{"formula": "gaseous Ir(EtCp)(CO)", "case": "name: carbonyl(ethylcyclopentadienyl)iridium", "xc": "binary-encounter-Bethe (BEB) theory on Hartree-Fock orbitals with an ωB97M-V threshold", "remark": "not checked against measurements; Hartree-Fock's electronic state may differ from DFT's; a ground state's spin is unsure", "total EI cross section (8 eV) [Å²]": 0.209, "total EI cross section (10 eV) [Å²]": 0.852, "total EI cross section (12 eV) [Å²]": 1.90, "total EI cross section (15 eV) [Å²]": 3.99, "total EI cross section (20 eV) [Å²]": 8.58, "total EI cross section (30 eV) [Å²]": 15.9}
{"formula": "cubic BAs", "case": "Pᵢ, charge -1, no free-carrier scattering", "xc": "HSE06 (partly with r2SCAN force constants) + T-matrix and Boltzmann transport", "remark": "the same calculation in r2SCAN missed its lab check on dopants that give free carriers; from a small supercell, whose images affect the defect strongly", "critical defect concentration for a 10% drop in κL at 300 K [cm⁻³]": 3.5e+17, "critical defect concentration for a 50% drop in κL at 300 K [cm⁻³]": 3.6e+18}
{"formula": "AlI_ads on copper (111)", "xc": "rev-vdW-DF2", "remark": "this method missed its lab check", "energy of adsorption (negative = exothermic) [eV]": -2.22, "ΔEf (vs. Al(s), HI(g), H₂(g)) [eV]": -1.72}
{"formula": "atomic N coadsorbed with 11.8 preadsorbed O atoms per nm² on Ru(0001)", "case": "1.02 nm² cell", "xc": "r2SCAN+rVV10//rev-vdW-DF2", "remark": "the same calculation in rev-vdW-DF2 missed its lab check on clean surfaces", "formation energy (reference species: NH₃(g), H₂(g)) [eV]": 1.29, "change in adsorption energy relative to the clean surface (positive = weaker binding) [eV]": 1.67}
{"formula": "H_i close to the Si(001)–Al₂O₃ boundary", "case": "0.2 Å into the Si from interface 2, the lower (001) face of Si against Al2O3, bonded to 1 O at charge +1, bonded to 1 Si at charge -1, Fermi level at the VBM of Si, against H2 molecules", "xc": "HISS", "remark": "one site in one model; not checked against measurements", "defect formation energy E_f for q = +1 [eV]": 0.14, "defect formation energy E_f for q = 0 [eV]": 1.19, "defect formation energy E_f for q = -1 [eV]": 1.83}
{"formula": "a-InGaZnO₄", "case": "In atom (bonded to 5 O; 3.90 Å from the defect) at an O vacancy holding one H (charge -1; as H on metal; the missing O was bonded to 1 In, 1 Ga and 2 Zn; nearest metals Ga at 2.0 Å, In at 2.1 Å, Zn at 2.3 Å, Zn at 2.4 Å and In at 3.6 Å)", "xc": "LAK on r2SCAN geometries", "remark": "such values missed their lab check, which had only other elements; a learned potential made the glass; it may ionize in a larger cell; metals trap two of the electrons, and in HSE06 such forms are almost never as stable as charge +1", "nuclear quadrupole interaction constant C_Q(¹¹⁵In) [MHz]": 155}
{"formula": "monoclinic ZrO2", "sg": "P21/c", "case": "Cu on Zr's site, charge +2, spin 3/2, about C1 symmetry, nucleus: Zr with 7 O at 2.04 to 2.36 Å, 2.36 Å from the atom with the most spin", "xc": "DD-PBE0 on HSE06 geometries", "remark": "hardly checked against measurements for such a metal; a lower, rearranged state exists; the ground state is unsure; the isotropic part is numerically unsure by about 3 MHz; the isotropic part lacks core polarization", "⁹¹Zr Fermi contact term A_iso [MHz]": 5.72}
{"formula": "the third transition state in the aqueous cleavage of the Ge-O bond of GeCl3-OGeH3 (a cluster model of GeO2) by H2O2 (keeping its O-O bond)", "case": "3 further explicit waters, etchant at 1 mol/L, associative path; at this point: H transfer", "xc": "ωB97M-V/SMD//B3LYP-D4", "Ge-O WBO (bond to leaving group)": 0.52, "partial charge on the central Ge from IAO population analysis [e]": 1.27, "IAO charge on the leaving O [e]": -0.83}
{"formula": "Si(001) with an overlayer of SiO₂ (model 2)", "case": "Si atom (bonded to 1 O at 1.64 Å and 3 Si at 2.36 to 2.40 Å; 2.3 Å into the Si from the interface) in a stack", "xc": "r2SCAN ΔSCF on HSE06 geometries", "remark": "atoms' shifts narrowly missed their lab check; one small model of the interface; the frozen core made Si's shifts 12% too large in test molecules", "EB − ⟨EB⟩ for Si 2p (average taken inside the Si layer) [eV]": 0.89}
{"formula": "reaction of [Ge(OH)₄] with C₂H₆O₂ in water to give [Ge(C₂H₅O₂)(OH)₃] and H₂O", "case": "ligand, in any protonation state: ethylene glycol", "xc": "PBE0-D3(BJ)/SMD//B3LYP-D4 with no outer waters", "remark": "not checked against measurements, and ωB97M-V/SMD's mean absolute error on binding constants is 8.1 log units", "decimal logarithm of the equilibrium constant K at 25 °C": -2.3}
{"formula": "vacancy-compensated Ni-doped HfO₂ (monoclinic, P21/c) with 3.12% Ni on cation sites and 1.56% vacancies on O sites", "case": "stress-free, one quasi-random Hf31NiO63 cell", "xc": "r2SCAN+rVV10", "monoclinic β angle [°]": 99.3, "volume per cation [Å³]": 34.21, "net cell spin moment with initial moments aligned parallel [μ_B]": 2}
{"formula": "gas-phase ion-pair dissociation e⁻ + FeI(CO) → Fe(CO)⁺ + I⁻ + e⁻", "xc": "CCSD(T)//ωB97X-D3(BJ)", "remark": "not checked against measurements", "reaction threshold energy from thermochemistry at 0 K [eV]": 7.47}
{"formula": "RhSi", "sg": "Pnma", "case": "Ge on Rh's site", "xc": "LAK + defect scattering theory", "remark": "not checked against measurements; only the initial slope, as a whole at.% may add far less; may not be converged with the cell's size", "Tr(Δρ0)/(3c) (c → 0) [μΩ cm per at.%]": 233}
{"formula": "gaseous WH5", "case": "name: tungsten pentahydride", "xc": "B2GP-PLYP-D3(BJ)//ωB97X-D3(BJ)", "remark": "not checked against measurements", "vertical IE [eV]": 8.72, "adiabatic ionisation energy to the rearranged cation [eV]": 8.53, "vertical electron affinity EA_v [eV]": 0.88, "electron affinity (adiabatic) [eV]": 1.30, "vertical detachment energy (VDE) of the anion [eV]": 2.60}
{"formula": "tetragonal BaTiO₃", "case": "As_O, on the 1b site with 2 Ti neighbours at a mean 2.05 Å", "xc": "HSE06", "remark": "the perfect host is probably unstable at 0 K; the host's gap is unsure; not checked against measurements", "(1+/3+) level relative to the valence band maximum [eV]": 2.45, "(1+/3+) level's depth below the conduction band minimum [eV]": 0.91, "(1-/1+) level relative to the valence band maximum [eV]": 2.47, "(1-/1+) level's depth below the conduction band minimum [eV]": 0.90}
{"formula": "exchange reaction TaF₅(g) + SiH₂I₂(g) → TaF₄I(g) + SiH₂FI(g)", "xc": "transition-state theory with Eckart tunneling on r2SCAN-D4//ωB97X-D3(BJ)", "remark": "not checked against measurements", "log10(k∞/cm³ molecule⁻¹ s⁻¹) at 100 °C": -21.3, "log10(k∞/cm³ molecule⁻¹ s⁻¹) at 200 °C": -20.0, "log10(k∞/cm³ molecule⁻¹ s⁻¹) at 300 °C": -19.0, "log10(k∞/cm³ molecule⁻¹ s⁻¹) at 400 °C": -18.4}